{"compound": "ordered Ga0.8Al0.2N", "space_group": "R3m", "method": "DFT-PBEsol", "c13 [GPa]": 86.66, "c33 [GPa]": 399.2, "c44 [GPa]": 93.02, "isotropic Poisson ratio (VRH)": 0.262, "Vickers hardness HV from an empirical formula [GPa]": 16.29, "longitudinal sound velocity vl (polycrystalline) [km/s]": 7.750}